{"formula": "MgCp2 adsorbed on hydroxylated α-Al2O3(0001), with 15.3 bridging OH per nm²", "case": "coverage 0.73 per nm², intact", "xc": "r²SCAN+rVV10", "remark": "partly dissociated, with a bond stretched by over 18%", "shortest bond from adsorbate Mg to surface O [angstrom]": 2.09, "largest change in Mg-C bond length on adsorption [angstrom]": 2.129, "largest change in C-C bond length on adsorption [angstrom]": -0.025}